SrCa2Ag [P4mm] by DFT (LDA) → V/N 32.7 Å3/atom
Cu₃AsS₄ [#215], (111)-plane biaxial strain: +3%, cell clamped out of plane by r²SCAN+SOC → calculated band gap E_g 0.00 eV [experiment: unstrained Cu3AsS4 (phase not stated): band gap 1.24 eV (298 K)]
CrNi5 [Cmmm] by DFT-r2SCAN → density ρ 8.823 g/cm3, ⟨d_NN⟩ 2.466 Å, cell parameter a 3.506 Å, b-axis lattice constant 10.52 Å, c lattice constant 3.526 Å, ⟨d⟩ from the Ni site to its 12 NNs 2.483 Å
PdAg₃Zn₄ [#123] by DFT-PBEsol → density of electronic states g(E) within roughly 0.2 eV on either side of the Fermi level 0.285 states/eV per atom, elastic constant C11 128.0 GPa, elastic constant C12 120.0 GPa, elastic constant C13 123.8 GPa, elastic constant C33 123.4 GPa, elastic constant C44 74.98 GPa
Mg₆AgZn [#139] by PET-OMat-S (machine-learned potential) (remark: without LO-TO splitting) → top zone-centre optical mode 233 cm⁻¹
LaPt2Si [R-3m] by r²SCAN+SOC → enthalpy of formation -1.09 eV atom⁻¹
HgCd₃S₂Te₂ [#156], at the lattice parameters of HgZn₃S₂Te₂ by DFT-r2SCAN → calculated band gap E_g 0.20 eV
K₂Cd₂OSe₂ [#12], -1.5% isotropic strain within the (010) plane by r²SCAN+rVV10 → V/N 24.1 Å3/atom